First-principles data

harmonic transition-state theory on rev-vdW-DF2 gives the elementary step CCCHCHCO* + * → CHCHCC* + CO* on Ir(100) (remark: this method missed its lab check on barriers) a log10 of the forward rate coefficient in s⁻¹ at 200 °C of 9.7, a log10 of the forward rate coefficient in s⁻¹ at 300 °C of 10.4, a log10 of the forward rate coefficient in s⁻¹ at 400 °C of 10.8 and a 300 °C reverse rate constant per site at unit coverages, log10(k/s⁻¹) of 1.6. harmonic transition-state theory on r²SCAN+rVV10//rev-vdW-DF2 gives the reaction Ru(Me-amd)2(CO)2* → Ru(CH3NC(CH3)NCH2)(Me-amd)(CO)2* + H* on Ru(0001) precovered with 5.7 NH per nm² (1.59 nm² cell, Me-amd: N,N'-dimethylacetamidinate) (remark: the same calculation in rev-vdW-DF2 missed its lab check on clean surfaces' barriers; may be too fast, as any rise to the separated fragments isn't counted) a log10 of the forward rate coefficient in s⁻¹ at 200 °C of 9.5, a log10 of the forward rate coefficient in s⁻¹ at 300 °C of 10.1, a log10 of the forward rate coefficient in s⁻¹ at 400 °C of 10.6 and a common logarithm of the reaction probability per surface collision from the gas phase at 300 °C, layer blocking not included of 0.0.